First-principles data

According to vdW-DF3-opt1, NaRhS₂ (sodium rhodium sulfide) (space group #160) has a theoretical band gap of 0.7 eV.